Computed values

crystal  case  method  remark  result
a-In–Ga–Zn–O with cation ratio In:Ga:Zn = 2:1:3  Zn atom (bonded to 4 O and 1 H; to 4 O without the defect; 1.96 Å from the defect) at an O vacancy holding one H (charge -1; as H on metal; the missing O was bonded to 2 In, 1 Ga and 1 Zn; nearest metals In at 1.8 Å, In at 2.2 Å, Ga at 2.4 Å, Zn at 2.8 Å and Zn at 3.4 Å)  LAK on r2SCAN geometries  such values missed their lab check; a learned potential made the glass; it may ionize in a larger cell; metals trap two of the electrons, and in HSE06 such forms are almost never as stable as charge +1; includes a lasting rearrangement of the glass  quadrupole coupling C_Q of ⁶⁷Zn -30.2 MHz
substitutional Si on the C site near the SiO2/4H-SiC(11-20) interface  in 4H-SiC, 0.5 Å from interface 1, site coordinated by 4 Si  TASK  one site in one model; a metastable level in HSE06; includes a wider rearrangement of the stack; involves a charge that breaks a bond of the interface's own; the same calculation in HSE06 missed its lab check  transition level above valence band of 4H-SiC (+1/0) 1.50 eV; transition level above valence band of 4H-SiC (0/-1) 1.93 eV; transition level above valence band of 4H-SiC (-1/-2) 2.67 eV
Si–Si bond oxidation by H2O2 in the presence of NH3 in water (SiH2(OH)-SiH3 cluster model of Si)  extra explicit H2O: 3, etchant: 1 M and preassociated, oxidation: multistep  ωB97M-V/SMD//B3LYP-D4  this method missed its lab check; the change with temperature is unreliable  Gibbs energy barrier at 80 °C (largest rise from the reactants or any minimum reached first) 61.8 kJ/mol; log10 of the Eyring rate per bond in s⁻¹ (80 °C, 1 mol/L of preassociated etchant) 3.7
HBr on the α-cristobalite SiO2(101) facet with 4.9 Si–H bonds per nm²  molecular adsorption, coverage 0.61 nm⁻²  ωB97M-V//r2SCAN+rVV10  not checked against measurements  adsorption energy (negative if bound) -0.24 eV
a-GaZnO (Ga:Zn = 5:1)  O atom (bonded to 2 Ga and 1 Zn; 3.17 Å from the defect) at interstitial H (charge -1; as H on metal; nearest metals Ga at 1.6 Å, Zn at 2.2 Å, Zn at 2.8 Å, Ga at 2.9 Å and Ga at 3.0 Å)  HSE06 on r2SCAN geometries  such values missed their lab check; a learned potential made the glass; usually not the lowest form at this charge  quadrupole coupling C_Q of ¹⁷O 4.92 MHz
baddeleyite-type HfO2  Lu-Ti pair (Lu_Hf–Ti_Hf), charge 0, spin 1/2, about C1 symmetry, nucleus: Lu with 7 O at 2.14 to 2.33 Å, part of the defect, 3.91 Å from the atom with the most spin  HSE06  -  net spin on the atom (in its Voronoi cell) 0.000 electrons
reaction Ru(Me-amd)(CO)2* → Ru(CO)2* + Me-amd* on Al/Ru-terminated RuAl(110)  Me-amd: N,N'-dimethylacetamidinate  rev-vdW-DF2  this method missed its lab check; only an estimate, as no saddle converged  activation barrier from the adsorbed reactant 0.79 eV
wurtzite BeO  B substituting for O (B_O), defect charge -3, concentration 1e20 cm⁻³, carrier-phonon scattering not included  HSE06 (partly with r2SCAN force constants) + T-matrix and Boltzmann transport  the same calculation in r2SCAN missed its lab check on dopants that give free carriers; the defect's scattering is probably a little low  lattice thermal conductivity at 300 K (perpendicular to c) 147 W/(m K); lattice thermal conductivity at 300 K (along c) 144 W/(m K)